DFT results

| Crystal | Symmetry | Case | Method | Nearest-neighbor As-Zn distance (charge state +1) [Å] | Nearest-neighbor As-S distance (charge state 0) [Å] | Nearest-neighbor As-S distance (charge state -1) [Å] |
|---|---|---|---|---|---|---|
| ordered ZnSe$_{0.25}$S$_{0.75}$ | P$\bar{4}$3m | interstitial arsenic atom, an ordered alloy | r2SCAN meta-GGA | 2.29 | 2.15 | 2.22 |